First-principles data

## CuMgO2 (I41/amd)
r2SCAN results
phonon cutoff frequency: 623 cm-1
highest long-wavelength LO phonon frequency ωLO: 623 cm-1
mean phonon frequency: 341 cm-1
Debye temperature from the mean phonon frequency: 654 K
maximum phonon gap: 0 cm-1
ZPVE: 63.4 meV/atom

## melilite-type dibarium magnesium disilicate
r2SCAN results
phonon cutoff frequency: 1054 cm-1
highest long-wavelength LO phonon frequency ωLO: 1054 cm-1
mean phonon frequency: 416 cm-1
Debye temperature from the mean phonon frequency: 798 K
maximum phonon gap: 172 cm-1
ZPVE: 77.4 meV/atom

## Ba2IrO4 (I4/mmm)
r2SCAN results
remark: has imaginary modes; may be too low, without LO-TO splitting
phonon cutoff frequency: 718 cm-1

## SrCaY4S8 (R3m)
r2SCAN+rVV10 results
phonon cutoff frequency: 361 cm-1
highest long-wavelength LO phonon frequency ωLO: 361 cm-1
mean phonon frequency: 190 cm-1
Debye temperature from the mean phonon frequency: 364 K
maximum phonon gap: 0 cm-1
ZPVE: 35.3 meV/atom

## CsLiCl2 (P4/nmm)
r2SCAN+rVV10 results
phonon cutoff frequency: 417 cm-1
highest long-wavelength LO phonon frequency ωLO: 417 cm-1
mean phonon frequency: 149 cm-1
Debye temperature from the mean phonon frequency: 286 K
maximum phonon gap: 36 cm-1
ZPVE: 27.7 meV/atom

## Cu(NH3)2Br (C2/c)
r2SCAN+rVV10 results
phonon cutoff frequency: 3435 cm-1
highest long-wavelength LO phonon frequency ωLO: 3435 cm-1
mean phonon frequency: 1160 cm-1
Debye temperature from the mean phonon frequency: 2225 K
maximum phonon gap: 1611 cm-1
ZPVE: 215.8 meV/atom

## SrBOF3 (P21/c)
r2SCAN results
phonon cutoff frequency: 1268 cm-1
mean phonon frequency: 429 cm-1
Debye temperature from the mean phonon frequency: 824 K
maximum phonon gap: 47 cm-1
ZPVE: 79.8 meV/atom
constant-volume specific heat capacity at 298 K: 0.617 J/g·K

## Rb2Cu(H2P2O7)2·2H2O (P-1)
r2SCAN results
phonon cutoff frequency: 3624 cm-1
highest long-wavelength LO phonon frequency ωLO: 3624 cm-1
mean phonon frequency: 763 cm-1
Debye temperature from the mean phonon frequency: 1464 K
maximum phonon gap: 865 cm-1
ZPVE: 141.9 meV/atom

## Ba3SrPt2O9 (P-3m1)
r2SCAN results
remark: has imaginary modes; may be too low, without LO-TO splitting
phonon cutoff frequency: 758 cm-1

## molybdic oxide (MoO3) (Pc)
r2SCAN results
phonon cutoff frequency: 1025 cm-1
highest long-wavelength LO phonon frequency ωLO: 1025 cm-1
mean phonon frequency: 409 cm-1
Debye temperature from the mean phonon frequency: 785 K
maximum phonon gap: 239 cm-1
ZPVE: 76.1 meV/atom
experiment: MoO3 (Pnma): Debye temperature = 340 K (calorimetric, specific heat)

## platinum(II) sulfate (PtSO4) (P42/m)
r2SCAN results
phonon cutoff frequency: 1165 cm-1
mean phonon frequency: 506 cm-1
Debye temperature from the mean phonon frequency: 971 K
maximum phonon gap: 260 cm-1
ZPVE: 94.1 meV/atom
constant-volume specific heat capacity at 298 K: 0.325 J/g·K

## MgZnTe2 (I-42d)
r2SCAN+rVV10 results
phonon cutoff frequency: 282 cm-1
highest long-wavelength LO phonon frequency ωLO: 282 cm-1
mean phonon frequency: 144 cm-1
Debye temperature from the mean phonon frequency: 276 K
maximum phonon gap: 53 cm-1
ZPVE: 26.8 meV/atom

## MnZrSe3 (C2/m)
r2SCAN results
phonon cutoff frequency: 258 cm-1
highest long-wavelength LO phonon frequency ωLO: 250 cm-1
mean phonon frequency: 131 cm-1
Debye temperature from the mean phonon frequency: 252 K
maximum phonon gap: 0 cm-1
ZPVE: 24.4 meV/atom

## MgCd4Te5 (I-4m2)
r2SCAN+rVV10 results
phonon cutoff frequency: 281 cm-1
highest long-wavelength LO phonon frequency ωLO: 281 cm-1

## lutetium disilicate (Lu2Si2O7) (P21/c)
r2SCAN results
phonon cutoff frequency: 1177 cm-1
highest long-wavelength LO phonon frequency ωLO: 1177 cm-1
mean phonon frequency: 449 cm-1
Debye temperature from the mean phonon frequency: 862 K
maximum phonon gap: 155 cm-1
ZPVE: 83.5 meV/atom

## Ba3Se2S (P-3m1)
r2SCAN+rVV10 results
phonon cutoff frequency: 235 cm-1
highest long-wavelength LO phonon frequency ωLO: 235 cm-1
mean phonon frequency: 110 cm-1
Debye temperature from the mean phonon frequency: 210 K
maximum phonon gap: 0 cm-1
ZPVE: 20.4 meV/atom

## SrSnB2S6 (R-3)
r2SCAN results
phonon cutoff frequency: 873 cm-1
highest long-wavelength LO phonon frequency ωLO: 873 cm-1
mean phonon frequency: 294 cm-1
Debye temperature from the mean phonon frequency: 565 K
maximum phonon gap: 351 cm-1
ZPVE: 54.7 meV/atom

## tantalum(V) oxide (Ta2O5) (Cmcm)
r2SCAN results
phonon cutoff frequency: 931 cm-1
highest long-wavelength LO phonon frequency ωLO: 931 cm-1
mean phonon frequency: 387 cm-1
Debye temperature from the mean phonon frequency: 742 K
maximum phonon gap: 0 cm-1
ZPVE: 71.9 meV/atom

## Nb6Co16Si7 (Fm-3m)
r2SCAN results
phonon cutoff frequency: 484 cm-1
mean phonon frequency: 250 cm-1
Debye temperature from the mean phonon frequency: 480 K
maximum phonon gap: 34 cm-1
ZPVE: 46.6 meV/atom
constant-volume specific heat capacity at 298 K: 0.373 J/g·K

## CsRb2TlCl4 (P2/m)
r2SCAN+rVV10 results
phonon cutoff frequency: 178 cm-1
highest long-wavelength LO phonon frequency ωLO: 178 cm-1
mean phonon frequency: 87 cm-1
Debye temperature from the mean phonon frequency: 167 K
maximum phonon gap: 0 cm-1
ZPVE: 16.2 meV/atom

## Mn2VO3(PO4) (Cm)
r2SCAN+U results
phonon cutoff frequency: 1113 cm-1
highest long-wavelength LO phonon frequency ωLO: 1113 cm-1
mean phonon frequency: 424 cm-1
Debye temperature from the mean phonon frequency: 813 K
maximum phonon gap: 147 cm-1
ZPVE: 78.8 meV/atom

## diantimony pentoxide (Sb2O5) (C2/c)
r2SCAN results
phonon cutoff frequency: 907 cm-1
highest long-wavelength LO phonon frequency ωLO: 907 cm-1
mean phonon frequency: 405 cm-1
Debye temperature from the mean phonon frequency: 778 K
maximum phonon gap: 51 cm-1
ZPVE: 75.4 meV/atom

## Ag2GaS3 (Cc)
r2SCAN results
phonon cutoff frequency: 349 cm-1
mean phonon frequency: 179 cm-1
Debye temperature from the mean phonon frequency: 343 K
maximum phonon gap: 42 cm-1
ZPVE: 33.3 meV/atom
constant-volume specific heat capacity at 298 K: 0.362 J/g·K

## Y4N2Se2S (C2/m)
r2SCAN results
phonon cutoff frequency: 694 cm-1
highest long-wavelength LO phonon frequency ωLO: 694 cm-1
mean phonon frequency: 236 cm-1
Debye temperature from the mean phonon frequency: 452 K
maximum phonon gap: 51 cm-1
ZPVE: 43.8 meV/atom

## MgSbF6 (R-3)
r2SCAN results
remark: may be too low, without LO-TO splitting
phonon cutoff frequency: 562 cm-1

## Y2GeO5 (Pnma)
r2SCAN results
phonon cutoff frequency: 839 cm-1
highest long-wavelength LO phonon frequency ωLO: 839 cm-1
mean phonon frequency: 362 cm-1
Debye temperature from the mean phonon frequency: 694 K
maximum phonon gap: 27 cm-1
ZPVE: 67.3 meV/atom

## Hg2CdTe2S (Cmc21)
r2SCAN+rVV10 results
remark: may be too low, without LO-TO splitting
phonon cutoff frequency: 276 cm-1

## SNAS (Sr3Al3NbSi2O14)
r2SCAN results
phonon cutoff frequency: 1049 cm-1
highest long-wavelength LO phonon frequency ωLO: 1049 cm-1
mean phonon frequency: 432 cm-1
Debye temperature from the mean phonon frequency: 829 K
maximum phonon gap: 27 cm-1
ZPVE: 80.3 meV/atom

## Tb2Cu(SO4)2(OH)4 (P21/c)
r2SCAN results
phonon cutoff frequency: 3763 cm-1
highest long-wavelength LO phonon frequency ωLO: 3762 cm-1
mean phonon frequency: 688 cm-1
Debye temperature from the mean phonon frequency: 1320 K
maximum phonon gap: 2309 cm-1
ZPVE: 127.9 meV/atom

## Y2O2Se (P-3m1)
r2SCAN results
phonon cutoff frequency: 572 cm-1
highest long-wavelength LO phonon frequency ωLO: 571 cm-1
mean phonon frequency: 264 cm-1
Debye temperature from the mean phonon frequency: 506 K
maximum phonon gap: 19 cm-1
ZPVE: 49.0 meV/atom

## Mn7SiO12 (I41/acd)
r2SCAN+U results
phonon cutoff frequency: 960 cm-1
highest long-wavelength LO phonon frequency ωLO: 960 cm-1
mean phonon frequency: 388 cm-1
Debye temperature from the mean phonon frequency: 745 K
maximum phonon gap: 202 cm-1
ZPVE: 72.2 meV/atom

## CdS2O3·2H2O (P21/c)
r2SCAN+rVV10 results
phonon cutoff frequency: 3647 cm-1
highest long-wavelength LO phonon frequency ωLO: 3647 cm-1
mean phonon frequency: 829 cm-1
Debye temperature from the mean phonon frequency: 1591 K
maximum phonon gap: 1796 cm-1
ZPVE: 154.2 meV/atom